Calculated properties

At the transition-state theory on rev-vdW-DF2//r2SCAN+rVV10 level, the etch step H(g) → H (on the site's own Si), with the surface's Si-C parted (the first reaction of H• near the Si-O back bond of (*CH2)2(*O)SiF; CH2 in place of two of the site's O neighbours) on OH-terminated SiO₂(101) (α-cristobalite, single silanols, 4.9 OH nm⁻²) (lateral cell size: 1.63 nm²) (remark: r2SCAN+rVV10 missed its lab check on barriers; another bond may react more easily; semilocal DFT tends to lower or remove radicals' barriers) shows a log10 of the rate of crossing the barrier in s⁻¹ (from the gas at 1 Torr, per free site, 25 °C) of -4.5, a log10 of the rate of crossing the barrier in s⁻¹ (from the gas at 1 Torr, per free site, 250 °C) of -0.6, a log10 of the rate of crossing the barrier in s⁻¹ (from the gas at 1 Torr, per free site, 600 °C) of 1.5 and a log10 of the rate constant of crossing the barrier in s⁻¹ (from the adsorbed state, 25 °C) of 0.4.
According to transition-state theory on r2SCAN+rVV10, the reaction SiH3CH3(g) → SiH2CH3* + H* (dissociative adsorption) at the two atoms of one dimer (bare Ge and bare Ge) on clean strained Ge(001)-(2×1), ε∥ = −1.5% (2.48 nm² simulation cell) (remark: this method missed its lab check on barriers) has a log10 of the rate of crossing the barrier in s⁻¹ (from the gas at 1 Torr, per free site, 300 °C) of 0.4, a log10 of the rate of crossing the barrier in s⁻¹ (from the gas at 1 Torr, per free site, 400 °C) of 0.6, a log10 of the rate of crossing the barrier in s⁻¹ (from the gas at 1 Torr, per free site, 500 °C) of 0.8, a log10 of the rate constant of crossing the barrier in s⁻¹ (from the adsorbed state, 300 °C) of 6.8, a log10 of the rate constant of crossing the barrier in s⁻¹ (from the adsorbed state, 400 °C) of 7.6 and a log10 of the rate constant of crossing the barrier in s⁻¹ (from the adsorbed state, 500 °C) of 8.2.
According to transition-state theory on HSE06-D3(BJ)//r2SCAN+rVV10 with a CCSD(T) cluster correction, the etch step F2(g) → F (on the site's neighbour Si) + F (on the site's own Si), with the surface's Si-Si parted (the first reaction of F2 near the Si-Si back bond of (*Si)(*SiH)SiF2; once the site has reacted with 1 HF) on Si(110) with a monolayer of H (one on each outermost Si atom) (lateral cell size: 1.25 nm²) (remark: r2SCAN+rVV10 missed its lab check on barriers; another bond may react more easily; its electronic state is in doubt; the saddle may be that of another motion) has a log10 of the rate of crossing the barrier in s⁻¹ (from the gas at 1 Torr, per free site, 25 °C) of 4.2, a log10 of the rate of crossing the barrier in s⁻¹ (from the gas at 1 Torr, per free site, 250 °C) of 4.1 and a log10 of the rate of crossing the barrier in s⁻¹ (from the gas at 1 Torr, per free site, 600 °C) of 4.2.
According to transition-state theory on r2SCAN+rVV10, the etch step (*N)2(*NH)Si(CH3) + HF(g) → (*N)2(*NH)SiF + CH4(g) (HF replacing CH3) on β-Si3N4(0001) with 6.0 NH2 and 6.0 NH per nm² (1.50 nm² cell) (remark: this method missed its lab check on barriers; a higher saddle may lie on the way) has a log10 of the rate of crossing the barrier in s⁻¹ (from the gas at 1 Torr, per free site, 250 °C) of -9.0, a log10 of the rate of crossing the barrier in s⁻¹ (from the gas at 1 Torr, per free site, 600 °C) of -4.0, a log10 of the rate constant of crossing the barrier in s⁻¹ (from the adsorbed state, 25 °C) of -21.1, a log10 of the rate constant of crossing the barrier in s⁻¹ (from the adsorbed state, 250 °C) of -6.3 and a log10 of the rate constant of crossing the barrier in s⁻¹ (from the adsorbed state, 600 °C) of 1.6.